DFT results

AgMg2Ge in No. 225
functional: DFT (r2SCAN)
α_sol (flat surface): 26 %
Q_LSP (−ε′/ε″) at 250 nm: 1.67
power reflection coefficient at 250 nm: 70 %
visible light transmittance of a film 10 nm thick: 19 %

In2LiNa in No. 123
functional: r2SCAN+rVV10
α_sol (flat surface): 15 %
Q_LSP (−ε′/ε″) at 532 nm: 4.14
power reflection coefficient at 532 nm: 66 %
visible light transmittance of a film 10 nm thick: 51 %
polarization contrast in reflectance at 532 nm: 81 points
median-to-maximum ratio of the plasma frequencies along the three principal axes: 1

Bi4Li2Na2K in No. 8
functional: r2SCAN+rVV10
α_sol (flat surface): 57 %
Q_LSP (−ε′/ε″) at 555 nm: 0.04
power reflection coefficient at 555 nm: 41 %
visible light transmittance of a film 10 nm thick: 42 %
polarization contrast in reflectance at 555 nm: 45 points

CaGa in Cmcm
functional: DFT (r2SCAN)
α_sol (flat surface): 41 %
Q_LSP (−ε′/ε″) at 555 nm: 0.36
power reflection coefficient at 555 nm: 54 %
visible light transmittance of a film 10 nm thick: 33 %
polarization contrast in reflectance at 555 nm: 7 points
median-to-maximum ratio of the plasma frequencies along the three principal axes: 0.46

LiGaAl in Cmmm
functional: DFT (r2SCAN)
α_sol (flat surface): 22 %
Q_LSP (−ε′/ε″) at 250 nm: 2.19
power reflection coefficient at 250 nm: 77 %
visible light transmittance of a film 10 nm thick: 14 %
polarization contrast in reflectance at 250 nm: 7 points

Al2Cu4Pt in No. 166
functional: DFT (r2SCAN)
α_sol (flat surface): 25 %
Q_LSP (−ε′/ε″) at 800 nm: 3.83
power reflection coefficient at 800 nm: 90 %
visible light transmittance of a film 10 nm thick: 55 %
polarization contrast in reflectance at 800 nm: 5 points
median-to-maximum ratio of the plasma frequencies along the three principal axes: 1

Pt3Ge in No. 140
functional: DFT (r2SCAN)
α_sol (flat surface): 42 %
Q_LSP (−ε′/ε″) at 633 nm: 0.00
power reflection coefficient at 633 nm: 58 %
visible light transmittance of a film 10 nm thick: 15 %

Zn4MgCa in No. 216
functional: DFT (r2SCAN)
α_sol (flat surface): 24 %
Q_LSP (−ε′/ε″) at 300 nm: 1.32
power reflection coefficient at 300 nm: 66 %
visible light transmittance of a film 10 nm thick: 14 %
polarization contrast in reflectance at 300 nm: 0 points

SnZr2C MAX phase
functional: DFT (r2SCAN)
α_sol (flat surface): 47 %
Q_LSP (−ε′/ε″) at 450 nm: 0.00
power reflection coefficient at 450 nm: 50 %
polarization contrast in reflectance at 450 nm: 2 points

PtLi2 in No. 191
functional: DFT (r2SCAN)
α_sol (flat surface): 43 %
Q_LSP (−ε′/ε″) at 800 nm: 0.28
power reflection coefficient at 800 nm: 51 %
visible light transmittance of a film 10 nm thick: 29 %
polarization contrast in reflectance at 800 nm: 45 points
median-to-maximum ratio of the plasma frequencies along the three principal axes: 0.45

fluorite-type PtGa2 in Fm-3m
functional: DFT (r2SCAN)
α_sol (flat surface): 22 %
Q_LSP (−ε′/ε″) at 633 nm: 2.57
power reflection coefficient at 633 nm: 84 %
visible light transmittance of a film 10 nm thick: 50 %
polarization contrast in reflectance at 633 nm: 0 points
median-to-maximum ratio of the plasma frequencies along the three principal axes: 1

LiZnGa in P-6m2
functional: DFT (r2SCAN)
α_sol (flat surface): 29 %
Q_LSP (−ε′/ε″) at 300 nm: 2.06
power reflection coefficient at 300 nm: 79 %
visible light transmittance of a film 10 nm thick: 19 %
polarization contrast in reflectance at 300 nm: 9 points